Simulation summary

Formula & Symmetry & Method & Cell volume per atom [A^3/atom] \\
\hline
tetragonal Zr-Ga-Al compound ZrGaAl$_2$ & P4/mmm, tetragonal & DFT (r2SCAN) & 16.9 \\